## Hg4SiGe3S4 [Cm]
HSE06 results
remark: doubtful: it includes the strain energy of another functional's geometry
ΔE_mix vs. Pmn21 HgGeS and Pmn21 HgSiS: 1.527 meV/atom